DFT results

A neutral Sn-on-Te antisite defect in HfSnS2Te2 [Imma, No. 74] (24-atom cell) was studied in PBEsol, where its average outward breathing displacement of the defect's nearest neighbours equals -0.028 Å and its max. displacement of host atoms equals 0.491 Å.